{"compound": "amorphous 68.4SnO2-17.1In2O3-14.5Ga2O3 (mol%)", "method": "r2SCAN+rVV10", "remark": "a learned potential made the glass", "⟨Z*⟩ of Ga [e]": 3.05, "⟨Z*⟩ of In [e]": 3.34, "⟨Z*⟩ of O [e]": -2.08, "⟨Z*⟩ of Sn [e]": 4.06}
{"compound": "a-Si35C11N33H21 (mass density 2.278 g cm⁻³)", "method": "r2SCAN+rVV10", "remark": "a learned potential made the glass; this method failed its lab check; its conductivities tend to be low", "thermal conductivity (Allen-Feldman, 100 K) [W/(m K)]": 0.359, "thermal conductivity (Allen-Feldman, 150 K) [W/(m K)]": 0.555, "thermal conductivity (Allen-Feldman, 200 K) [W/(m K)]": 0.702, "thermal conductivity (Allen-Feldman, 250 K) [W/(m K)]": 0.811, "thermal conductivity (Allen-Feldman, 400 K) [W/(m K)]": 1.00, "thermal conductivity (Allen-Feldman, 500 K) [W/(m K)]": 1.07}
{"compound": "amorphous 77.3SiO2-22.7La2O3 (mol%)", "method": "r2SCAN+rVV10", "remark": "a learned potential made the glass; this method failed its lab check; its conductivities tend to be low", "thermal conductivity (Allen-Feldman, 300 K) [W/(m K)]": 0.616, "thermal diffusivity coefficient at 300 K [mm²/s]": 0.314}
{"compound": "a-Sb33S67", "method": "r2SCAN+rVV10", "remark": "a learned potential made the glass", "mass density [g/cc]": 3.79}